Crystal, Space group, Case, Theory, Remark, Result
BaPCl, I4mm, cell parameters taken from CaPCl, DFT (PBE), doubtful, density of states within about 0.2 eV of the Fermi level 0.120 states/eV per atom
SnGeSi2O8, C2, ε_biax = -1% in the (010) plane, r2SCAN meta-GGA, -, volume 14.9 Å³ per atom
CuInC2O6, R-3, +0.75% biaxial strain in the (0001) plane, SevenNet-l3i5 (machine-learned potential), -, "energy relative to the unstrained cell 0.742 meV/atom; mean in-plane stress, positive in tension 1.471 GPa"
Li2HfWO6, C2, -1.6% uniaxial strain along [001], DFT (PBE), -, lattice constant a 5.117 Å; lattice constant b 9.789 Å; lattice constant c 5.048 Å; density 6.332 g/cm³; mean distance to the nearest neighbour 1.975 Å; shortest distance from O to its first shell of neighbours 1.921 Å
GaInSc2O6, P-3m1, -, MACE-MPA-0+D3(BJ) (machine-learned potential), -, lowest optical phonon at the zone centre (negative if imaginary) 46.33 cm⁻¹
GaB3P4, P-43m, -, GFN1-xTB (tight binding), -, volume 14.6 Å³ per atom
Lu3ZrSe4, Pm-3m, -, PET-OMAD-S (machine-learned potential), -, formation energy -1.39 eV per atom
delta-SnAu, -, -, DFT (PBE), -, bulk modulus 74 GPa